Computed values

We ran r²SCAN+rVV10 on cubic PbSe(100) deposited on monoclinic BiSe$_{2}$(10-1) and found that its interfacial work of separation is 0.602 J m⁻², its minimum interfacial distance is 2.96 Å and its interface dipole (ID) is -0.405 eV. When rhombohedral CaGa$_{2}$As$_{2}$(20-25) deposited on cubic Ge(111) is calculated with r²SCAN+rVV10, the interfacial work of separation is 1.45 J m⁻², the minimum interfacial distance is 2.42 Å and the interface dipole (ID) is -0.801 eV.